{"compound": "PbSiCSn", "space_group": "#160", "method": "LDA", "V/N [Å3/atom]": 21}
{"compound": "LaYCuZn", "space_group": "P4mm", "method": "HSE", "V/N [Å3/atom]": 24}
{"compound": "KRbSiF2Cl4", "space_group": "#8", "method": "r²SCAN", "K–neighbour distance averaged over the 11 closest atoms [Å]": 3.347}
{"compound": "Rb2MgI2Cl2", "space_group": "#139", "method": "GGA-PBEsol", "θ_D^el [K]": 139.6}